DFT results

Compound, System, Theory, Remark, "ICOHP(H-Si), mean for added H bonded to 1 Si [eV]", Average H–Si ICOBI of added H atoms coordinated to 1 Si
"4H-SiC(0001), with one H on each top Si atom, after adsorbing 1.0 HF per nm²", 0.98 nm² cell, r2SCAN+rVV10, "a rebuilt layer, which a real surface needn't reach; from a provisional projection; on the hexagonally stacked one of this polytype's two terraces", -6.72, 0.81
"HBr-covered Si(100), 5.1 molecules/nm² adsorbed on the clean p(2×2) buckled-dimer reconstruction", cell area 1.18 nm², r2SCAN+rVV10, "a rebuilt layer, which a real surface needn't reach; from a provisional projection", -6.03, 0.92
"(010) surface of NiSi (indexed in Pnma with b as the shortest axis), initially clean, following adsorption of 14.2 hydrogen atoms per nm²", cell area 1.13 nm², r2SCAN+rVV10, "a rebuilt layer, which a real surface needn't reach; from a provisional projection; the starting surface has a lower form", -6.00, 0.86